DFT results

At the HSE03 level, Ti3V3C4 in P3m1 shows a net magnetic moment μ of 0.13 μB per atom.
According to WC, Fe₂N in P3̄m1 has a net magnetic moment μ of 1.09 μB per atom. In the lab, Fe2N (ζ, Pbcn) shows a saturation moment per atom of 0.033 μB.
According to r²SCAN, HfCo7 in P-6m2 has a net magnetic moment μ of 1.23 μB per atom. As measured, HfCo7 (hexagonal) has a saturation moment per atom of 0.997 μB.
At the GGA-PBEsol level, CaCoNiGe2 in I-4m2 (-3% biaxial strain in the (001) plane) shows a net magnetic moment μ of 0.02 μB per atom.
According to GGA-PBEsol, IrIn₂BiO₈ in Cmmm has a net magnetic moment μ of 0.13 μB per atom.
At the GGA-PBEsol level, CaSb₂RuO₆ in R3 shows a net magnetic moment μ of 0.20 μB per atom.
At the r²SCAN+SOC level, CaV₂O₄ in Fd3̄m shows a net magnetic moment μ of 0.57 μB per atom.
According to GGA-PBEsol, Fe₆Co in R3̄m (at 3 GPa) has a net magnetic moment μ of 2.22 μB per atom.
At the WC level, ZrCoCu₄ in F4̄3m shows a net magnetic moment μ of 0.08 μB per atom.
According to DFT-LDA, Hf₂MnFeIr₂Al₂ in P4̄m2 has a net magnetic moment μ of 0.10 μB per atom.
According to MS2, Ru₅CoNi₂ in I4/mmm has a net magnetic moment μ of 0.22 μB per atom.
At the r²SCAN level, Lu₃Fe₂Co₆Ni in R3̄m (same cell size and shape as Y₃Fe₂Co₆Ni) shows a net magnetic moment μ of 1.12 μB per atom.
At the rev-vdW-DF2 level, V₃Se₂Te₄ in P3m1 shows a net magnetic moment μ of 0.28 μB per atom.
At the LDA+U level, GdPdAl in P6̄2m shows a net magnetic moment μ of 2.43 μB per atom.
According to r²SCAN, PuAl₃ in Pm3̄m (+1.5% (001) biaxial strain) has a net magnetic moment μ of 0.00 μB per atom.
According to HSE12s, SmB5C in P4mm has a net magnetic moment μ of 0.85 μB per atom.